Task: estimate the HSE06+SOC result for hole transport in rhombohedral HgGa$_{4}$As$_{4}$S in R3m.
Answer: Seebeck coefficient at 300 K (doping 1e+18 per cm³) 350 μV/K, Seebeck coefficient at 300 K (doping 1e+19 per cm³) 181 μV/K, Seebeck coefficient at 300 K (doping 1e+20 per cm³) 80 μV/K and Seebeck coefficient at 300 K (doping 1e+21 per cm³) 39 μV/K

Q: What does r²SCAN+SOC give for conduction electrons in hexagonal CdTe (cadmium telluride) in P6$_{4}$22 (remark: The undoped crystal's own electrons and holes change the coefficient by 10 μV/K or more up to 10¹⁸ per cm³ at 900 K, and the second set's often at heavier doping and lower temperature too. Those values hang on the gap, and on giving electrons and holes the same relaxation time. r2SCAN usually makes a gap too narrow. HSE06 gives these bands a gap of 0.81 eV)?
A: The Seebeck coefficient at 300 K (doping 1e+18 per cm³) is -166 μV/K and the Seebeck coefficient at 300 K (doping 1e+19 per cm³) is -52 μV/K.

Q: What does r²SCAN+SOC give for holes in Cu2CdSnSe2S2 in Fmm2 (remark: The undoped crystal's own electrons and holes change the coefficient by 10 μV/K or more up to 10¹⁸ per cm³ at 300 K, up to 10¹⁹ at 600 K and up to 10²⁰ at 900 K, and the second set's often at heavier doping and lower temperature too. Those values, of which some even have their sign reversed, hang on the gap, and on giving electrons and holes the same relaxation time. r2SCAN usually makes a gap too narrow. HSE06 gives these bands a gap of 0.82 eV)?
A: The Seebeck coefficient at 300 K (doping 1e+18 per cm³) is 363 μV/K, the Seebeck coefficient at 300 K (doping 1e+19 per cm³) is 367 μV/K, the Seebeck coefficient at 300 K (doping 1e+20 per cm³) is 199 μV/K and the Seebeck coefficient at 300 K (doping 1e+21 per cm³) is 71 μV/K.

Q: What does r²SCAN+SOC give for holes in CuAu-ordered GaAlAs2 in P-4m2?
A: The Seebeck coefficient at 300 K (doping 1e+18 per cm³) is 470 μV/K, the Seebeck coefficient at 300 K (doping 1e+19 per cm³) is 279 μV/K, the Seebeck coefficient at 300 K (doping 1e+20 per cm³) is 121 μV/K and the Seebeck coefficient at 300 K (doping 1e+21 per cm³) is 45 μV/K.

Q: What does r²SCAN+SOC give for conduction electrons in orthorhombic Sr$_{2}$ZnSbP in Cmc2$_{1}$ (remark: The undoped crystal's own electrons and holes change the coefficient by 10 μV/K or more up to 10¹⁹ per cm³ at 600 K and up to 10¹⁹ at 900 K, and the second set's often at heavier doping and lower temperature too. Those values, of which some even have their sign reversed, hang on the gap, and on giving electrons and holes the same relaxation time. r2SCAN usually makes a gap too narrow. HSE06 gives these bands a gap of 0.62 eV)?
A: The Seebeck coefficient at 300 K (doping 1e+18 per cm³) is -497 μV/K, the Seebeck coefficient at 300 K (doping 1e+19 per cm³) is -301 μV/K, the Seebeck coefficient at 300 K (doping 1e+20 per cm³) is -115 μV/K and the Seebeck coefficient at 300 K (doping 1e+21 per cm³) is -16 μV/K.

Task: estimate the r²SCAN+SOC result for hole transport in alpha-selenium dioxide.
Answer: Seebeck coefficient at 300 K (doping 1e+18 per cm³) 624 μV/K, Seebeck coefficient at 300 K (doping 1e+19 per cm³) 427 μV/K, Seebeck coefficient at 300 K (doping 1e+20 per cm³) 235 μV/K and Seebeck coefficient at 300 K (doping 1e+21 per cm³) 81 μV/K

Task: estimate the r²SCAN+SOC result for hole transport in tetragonal BeCdSi$_{2}$As$_{4}$ in I-4.
Answer: Seebeck coefficient at 300 K (doping 1e+18 per cm³) 405 μV/K, Seebeck coefficient at 300 K (doping 1e+19 per cm³) 235 μV/K, Seebeck coefficient at 300 K (doping 1e+20 per cm³) 121 μV/K and Seebeck coefficient at 300 K (doping 1e+21 per cm³) 55 μV/K

Task: estimate the r²SCAN+SOC result for hole transport in monoclinic CuCdGaS$_{3}$ in Cm (remark: The undoped crystal's own electrons and holes change the coefficient by 10 μV/K or more up to 10¹⁸ per cm³ at 600 K and up to 10¹⁹ at 900 K, and the second set's often at heavier doping and lower temperature too. Those values, of which some even have their sign reversed, hang on the gap, and on giving electrons and holes the same relaxation time. r2SCAN usually makes a gap too narrow. HSE06 gives these bands a gap of 1.42 eV).
Answer: Seebeck coefficient at 300 K (doping 1e+18 per cm³) 588 μV/K, Seebeck coefficient at 300 K (doping 1e+19 per cm³) 390 μV/K, Seebeck coefficient at 300 K (doping 1e+20 per cm³) 194 μV/K and Seebeck coefficient at 300 K (doping 1e+21 per cm³) 40 μV/K

Q: What does HSE06+SOC give for hole transport in triclinic RbVO$_{2}$(IO$_{3}$)$_{2}$ in P-1 (remark: The holes are so heavy that they may hop rather than move in bands, which the calculation assumes)?
A: The Seebeck coefficient at 300 K (doping 1e+18 per cm³) is 742 μV/K, the Seebeck coefficient at 300 K (doping 1e+19 per cm³) is 543 μV/K, the Seebeck coefficient at 300 K (doping 1e+20 per cm³) is 344 μV/K and the Seebeck coefficient at 300 K (doping 1e+21 per cm³) is 134 μV/K.

Task: estimate the HSE06+SOC result for electrons in Ba4Zr3TiO12 in P4/mmm.
Answer: Seebeck coefficient at 300 K (doping 1e+18 per cm³) -469 μV/K, Seebeck coefficient at 300 K (doping 1e+19 per cm³) -271 μV/K and Seebeck coefficient at 300 K (doping 1e+20 per cm³) -86 μV/K

Task: estimate the r²SCAN+SOC result for conduction electrons in tetragonal SrCu$_{2}$F$_{8}$ in I422 (remark: The electrons are so heavy that they may hop rather than move in bands, which the calculation assumes).
Answer: Seebeck coefficient at 300 K (doping 1e+18 per cm³) -751 μV/K, Seebeck coefficient at 300 K (doping 1e+19 per cm³) -553 μV/K, Seebeck coefficient at 300 K (doping 1e+20 per cm³) -355 μV/K and Seebeck coefficient at 300 K (doping 1e+21 per cm³) -160 μV/K

Q: What does r²SCAN+SOC give for conduction electrons in monoclinic Sr$_{2}$ScNbO$_{6}$ in C2/m?
A: The Seebeck coefficient at 300 K (doping 1e+18 per cm³) is -562 μV/K, the Seebeck coefficient at 300 K (doping 1e+19 per cm³) is -367 μV/K, the Seebeck coefficient at 300 K (doping 1e+20 per cm³) is -196 μV/K and the Seebeck coefficient at 300 K (doping 1e+21 per cm³) is -91 μV/K.